1. TiMnPtAl (F-43m): AM05 theoretical gap between filled and empty levels 0.193 eV
2. rhombohedral Cd2 Mg2 Se1 Te3 (R3m), vanadium on the cadmium site (next to 4 Te), substitution level 1/8: GAM (remark: doubtful) theoretical widest gap near the Fermi level 0.574 eV
3. tetragonal Br1 Cl4 Cs2 Ge1 I1 (I4mm): AM05 (remark: doubtful: it includes the strain energy of another functional's geometry) formation energy -1.45 eV/atom
4. hexagonal Fe1 Ga2 Zr6 (P-62m), neutral gallium vacancy defect, 27 atoms per supercell: r2SCAN density of states within about 0.4 eV of the Fermi level 1.076 states/eV per atom
5. tetragonal Au1 Cu2 In1 (I-4m2), platinum on the gold site, substitution level 1/9: PET-OMat-S (machine-learned potential) substitution energy -0.65 eV
6. tetragonal K2 Na2 Se1 Te1 (P4mm), sulfur on the tellurium site, substitution level 1/8: PBEsol+D3(BJ) theoretical widest gap near the Fermi level 1.847 eV, theoretical gap between filled and empty levels 1.847 eV
7. HfCoAl5 (P4/mmm), neutral Co vacancy, 28-atom cell: HSE06 density of states within about 0.4 eV of the Fermi level 0.278 states/eV per atom
8. Mg2YSnN (P4/mmm): r2SCAN+SOC density of states within about 0.4 eV of the Fermi level 0.064 states/eV per atom